Calculations on the band of the Si-O stretch of OH bonded to Si (mixed with the motion of the slab's own bonds; bend of OH bonded to Si; 2 modes per cell) at the reacting site before the step O-SiMe3* + ZnEt2 → O-ZnEt* + SiMe3Et (earlier: SiMe3(NMe2) binds at O-H and loses NMe2 as HNMe2) on α-cristobalite SiO2(101) with 4.9 single silanols per nm² (1.6 nm² cell) with rev-vdW-DF2 (remark: not checked against measurements) yield a per-cell infrared absorption intensity for light polarized normal to the surface of 2.6 km/mol.

With rev-vdW-DF2, we obtain for the band of the scissor of SiH2 bonded to Ge and Si (one mode per cell) at the reacting site after the step Si2H6(g) → Si2H5* + H* (at two bonded surface atoms (bare Si and bare Ge)) on (110)-oriented silicon with hydrogen surface termination outside the reaction site (1.3 nm² cell) (remark: not checked against measurements; the product may have lower forms) a per-cell infrared absorption intensity for light polarized normal to the surface of 7.0 km/mol.

Calculations on the band of the symmetric Mo-O stretch of O bonded to Mo and Rh (one mode per cell) at the reacting site before the step MoO2Cl* → MoO2* + Cl* (earlier: MoO2Cl2 dissociates at its bond to Cl) on adsorbate-free Rh(111) (1.0 nm² cell) with r²SCAN+rVV10 (remark: not checked against measurements) yield a per-cell infrared absorption intensity for light polarized normal to the surface of 1.5 km/mol.

With rev-vdW-DF2, we obtain for the band of the O-H stretch of weakly hydrogen-bonded OH bonded to Ga and In (one mode per cell) at the reacting site after the step O-Si(SiCl3)Cl2* + H2O → O-Si(SiCl3)Cl(OH)* + HCl (earlier: Si2Cl6 binds at O-H and loses Cl as HCl; SiCl3 = trichlorosilyl) on OH-terminated amorphous InGaZnO4 (6.9 OH nm⁻²) (1.2 nm² cell) (remark: not checked against measurements; one small patch, and a learned potential made the glass; the product may have lower forms) a per-cell infrared absorption intensity for light polarized normal to the surface of 26 km/mol.